First-principles data

one-shot HSE06 on r2SCAN+rVV10 orbitals and geometries run on freestanding (110)-oriented tetragonal HfO2 (P42/nmc) thin film with a thickness of 6 cation layers, indexed on a 3.6 × 3.6 × 5.2 Å cell, bare, held to its symmetry (remark: this method missed its lab check; keeps its phase only while its symmetry is held; the k-mesh can miss a band edge) finished: ionisation energy (from the bulk band edge, mean of both faces) = 9.01 eV
r2SCAN+rVV10 run on freestanding (001)-oriented ZrO2 thin film 6 cation layers thick, cut from the ferroelectric orthorhombic Pca2_1 phase, polar axis c, 1×2 cell, with 2 × (OH⁻ added on the positive face and H⁺ added on the negative face) per 53 Å² cell (remark: the same calculation in HSE06 missed its lab check; sensitive to the arrangement of H; the k-mesh can miss a band edge) finished: ionisation energy (from the bulk band edge, polarization's positive face) = 6.74 eV, ionisation energy (from the bulk band edge, polarization's negative face) = 5.82 eV
one-shot HSE06 on r2SCAN+rVV10 orbitals and geometries run on unsupported 6-cation-layer Hf0.5Zr0.5O2 (100) slab cleaved from the monoclinic P21/c phase, Hf and Zr in alternate planes, bare (remark: not checked against measurements; the k-mesh can miss a band edge) finished: ionisation energy (mean of both faces) = 8.27 eV, electron affinity (mean of both faces) = 3.10 eV, calculated band gap (counting any surface states) = 5.17 eV